{"compound": "amorphous HfO2 surface bearing 6.7 OH groups per nm²", "system": "tetrakis(dimethylamido)hafnium adsorbed on a full inhibitor layer of (dimethylamino)trimethylsilane (bound by SiMe3(NMe2) + H* → SiC3H9* + C2H7N; 2.5 per nm²), less one molecule per cell,, 1.19 nm² slab cell, gas phase at 10 Pa", "method": "transition-state theory on HSE06-D3(BJ)//r2SCAN+rVV10", "remark": "not checked against measurements; one patch of a glass that a learned potential made; with estimated vibrations", "log10 of the equilibrium fractional coverage by the intact molecule at 250 °C, ignoring reactions": -4.1}